DFT results

## trigonal SrPb₂Te₃ [P3̄m1, no. 164]
B3PW91 results
calculated band-gap energy: 2.09 eV